DFT results

When a neutral Te vacancy (VTe) (site 3 of 4) in monoclinic BiSb<sub>3</sub>Se<sub>2</sub>Te<sub>4</sub> [Cm] (relative to the pure elements, supercell of 30 atoms) is calculated with PBE+D3(BJ), the energy of formation is 1.73 eV. When a neutral Mg vacancy in Mg2InGa3O8 [R-3m] (28-atom cell, from the pure elements) is calculated with PBEsol, the energy of formation is 8.87 eV. When a neutral Zn vacancy in Na2MnZnSb2 [P-4m2] (24-atom cell, from the pure elements) is calculated with PET-OMat-S (machine-learned potential), the energy of formation is 0.69 eV. When a neutral As vacancy (VAs) (next to 3 Al and 1 In) in rhombohedral AlInPAs [R3m] (relative to the pure elements, supercell of 32 atoms) is calculated with r2SCAN, the energy of formation is 4.03 eV. When a neutral Ti antisite on the W site (TiW) in tetragonal TiWO<sub>4</sub> [P-42<sub>1</sub>m] (relative to the pure elements, supercell of 24 atoms) is calculated with LAK (remark: doubtful: it includes the strain energy of another functional's geometry), the energy of formation is -4.35 eV. When a neutral N vacancy (VN) in cubic Al<sub>3</sub>GaN<sub>4</sub> [P-43m] (relative to the pure elements, supercell of 32 atoms) is calculated with PBE (remark: doubtful: it includes the strain energy of another functional's geometry), the energy of formation is 5.42 eV. We ran LDA on a neutral Te vacancy (VTe) in orthorhombic Mo<sub>2</sub>Se<sub>3</sub>Te [Pmm2] (relative to the pure elements, supercell of 24 atoms) (remark: doubtful: it includes the strain energy of another functional's geometry) and found that its energy of formation is 2.53 eV. When a neutral Se antisite on the S site (SeS) (site 4 of 5) in monoclinic MoW<sub>4</sub>S<sub>5</sub>Se<sub>5</sub> [Cm] (relative to the pure elements, supercell of 30 atoms) is calculated with PET-MAD-S 1.6+D3(BJ) (machine-learned potential), the energy of formation is 0.55 eV. We ran PET-OMAD-S (machine-learned potential) on a neutral S vacancy (VS) (site 4 of 4) in monoclinic MoW<sub>3</sub>S<sub>4</sub>Te<sub>4</sub> [Pm] (relative to the pure elements, supercell of 24 atoms) (remark: doubtful: it includes the strain energy of another functional's geometry) and found that its energy of formation is 2.35 eV. We ran rVV10 on a neutral Sn vacancy (Vac<sub>Sn</sub>) in monoclinic SnVTe<sub>4</sub> [P2/m] (relative to the pure elements, supercell of 24 atoms) and found that its energy of formation is 1.00 eV. When a neutral Bi antisite on the Sb site (BiSb) (site 2 of 3) in monoclinic BiSb<sub>3</sub>Se<sub>3</sub>Te<sub>3</sub> [Cm] (relative to the pure elements, supercell of 30 atoms) is calculated with r2SCAN (remark: doubtful: it includes the strain energy of another functional's geometry), the energy of formation is -0.41 eV. When a neutral Ga self-interstitial (Ga<sub>i</sub>) in orthorhombic Ga<sub>3</sub>InSb<sub>4</sub> [Amm2] (relative to the pure elements, supercell of 32 atoms) is calculated with r2SCAN (remark: doubtful), the energy of formation is 1.80 eV. We ran AM05 on a neutral Si vacancy (VSi) (next to 4 Sn) in rhombohedral SiSn [R-3m] (32-atom cell, Si-rich growth conditions) (remark: doubtful: it includes the strain energy of another functional's geometry) and found that its energy of formation is 1.26 eV. When a neutral Al vacancy (VAl) in tetragonal Al<sub>2</sub>Mo [P4/mmm] (+0.75% biaxial (001) strain, 48-atom supercell, Mo-rich conditions) is calculated with PET-OMAD-S (machine-learned potential), the energy of formation is 3.62 eV. We ran PET-OMat-S+D3(BJ) (machine-learned potential) on a neutral W antisite on the Cr site (WCr) in trigonal CrWS<sub>2</sub>Se<sub>2</sub> [P3m1] (relative to the pure elements, supercell of 24 atoms) and found that its energy of formation is -0.27 eV. We ran PET-OMAD-S (machine-learned potential) on a neutral P vacancy in In3GaPSb3 [Amm2] (32-atom cell, from the pure elements) and found that its energy of formation is 1.93 eV. We ran MACE-MPA-0 (machine-learned potential) on a neutral P vacancy in In3AlP3As [R3m] (32-atom cell, from the pure elements) and found that its energy of formation is 2.25 eV. We ran r2SCAN on a neutral Si vacancy (VSi) (next to 1 C) in trigonal CSi<sub>3</sub> [P3m1] (36-atom cell, Si-rich growth conditions) and found that its energy of formation is -0.66 eV. We ran rSCAN on a neutral Co vacancy (VCo) (14-fold site) in tetragonal Co<sub>3</sub>Fe<sub>2</sub> [I4/mmm] (25-atom cell, Fe-rich growth conditions) (remark: doubtful: it includes the strain energy of another functional's geometry) and found that its energy of formation is 1.76 eV. We ran LDA on a neutral Se vacancy in chalcopyrite CuAlSe2 [I-42d] (32-atom cell, from the pure elements) (remark: doubtful: it includes the strain energy of another functional's geometry) and found that its energy of formation is 3.54 eV. When a neutral Au antisite on the Cu site (AuCu) in orthorhombic CuAuO [Cmme] (relative to the pure elements, supercell of 24 atoms) is calculated with PBE (remark: doubtful), the energy of formation is 0.89 eV. When a neutral Fe vacancy (VFe) (next to 4 Fe and 4 Sn) in cubic SnFe<sub>3</sub> [Fm-3m] (32-atom cell, Sn-rich growth conditions) is calculated with r2SCAN (remark: doubtful: it includes the strain energy of another functional's geometry), the energy of formation is -0.28 eV. When a neutral Se vacancy (VSe) in trigonal W<sub>2</sub>S<sub>3</sub>Se [P3m1] (relative to the pure elements, supercell of 24 atoms) is calculated with PET-OMAD-S+D3(BJ) (machine-learned potential), the energy of formation is 3.07 eV. When a neutral S interstitial in WMoSTe3 [P3m1] (24-atom cell, from the pure elements) is calculated with MACE-MPA-0 (machine-learned potential) (remark: doubtful: it includes the strain energy of another functional's geometry), the energy of formation is 1.69 eV. We ran LDA on a neutral Si vacancy (VSi) (site 2 of 14) in trigonal GeSi<sub>14</sub>C [P3m1] (relative to the pure elements, supercell of 48 atoms) (remark: doubtful: it includes the strain energy of another functional's geometry) and found that its energy of formation is 3.06 eV. We ran PBEsol on a neutral Al antisite on the In site (AlIn) in monoclinic Al<sub>2</sub>GaInP<sub>4</sub> [Pm] (relative to the pure elements, supercell of 32 atoms) and found that its energy of formation is -0.84 eV. We ran PBEsol+D3 on a neutral Al vacancy (VAl) (site 1 of 2) in rhombohedral Al<sub>2</sub>Ga<sub>3</sub>InP<sub>6</sub> [R3] (relative to the pure elements, supercell of 24 atoms) (remark: doubtful: it includes the strain energy of another functional's geometry) and found that its energy of formation is 4.78 eV. When a neutral Si vacancy (site 3 of 3) in SnSiGe2 [P1] (24-atom cell, from the pure elements) is calculated with WC (remark: doubtful: it includes the strain energy of another functional's geometry), the energy of formation is 0.59 eV. When a neutral Ga interstitial in GaAlP2 [P-4m2] (32-atom cell, from the pure elements) is calculated with PBE, the energy of formation is 3.79 eV. When a neutral S vacancy (site 1 of 2) in Ge6S2SeTe3 [P1] (24-atom cell, from the pure elements) is calculated with PET-OMAD-S (machine-learned potential), the energy of formation is 2.07 eV. We ran SevenNet-0 (machine-learned potential) on a neutral Al antisite on the As site (AlAs) in tetragonal Al<sub>3</sub>PAs<sub>2</sub> [I-4m2] (relative to the pure elements, supercell of 30 atoms) and found that its energy of formation is 2.40 eV. We ran PET-OMat-S (machine-learned potential) on a neutral Si vacancy (site 2 of 8) in Si8Ge7Sn [Cm] (48-atom cell, from the pure elements) and found that its energy of formation is 0.57 eV.